crystal; space group; case; method; remark; hole mass (harmonic mean over directions) [m_e]
ZnSrF₄; Cmc2₁, No. 36; on the lattice of BaZnF4; r2SCAN; doubtful; 2.514
Hf₂CaBaO₆; P4/mmm, No. 123; -; r2SCAN; doubtful; 1.239